DFT results

r²SCAN+SOC gives triclinic AlAs2GaIn2Sb2 (space group P1) (remark: doubtful: it includes the strain energy of another functional's geometry) an In2GaAlAs4–In2GaAlSb4 mixing energy (I-4 endmembers as reference) of 15.00 meV atom⁻¹.